compound, case, functional, result
the transition state in the aqueous cleavage of the In-O bond of In(OH)2(H2O)-OIn(OH)2(H2O) (a cluster model of In2O3) by water, "3 further explicit waters, in pure water, hydrolysis; at this point: In-O breaks", B3LYP-D4/C-PCM, d(In–O) for the bond to the leaving group 2.935 Å; magnitude of the imaginary vibrational frequency 91 1/cm
the intermediate in the aqueous cleavage of the In-O bond of InCl2(H2O)-OIn(OH)2(H2O) (a cluster model of In2O3) by HCl, "3 further explicit waters, etchant at 1 mol/L, its parts already together, a path on which the metal first binds the new group; at this point: with the bond whole and a new group other than water on the metal", B3LYP-D4/C-PCM, d(In–O) for the bond to the leaving group 2.186 Å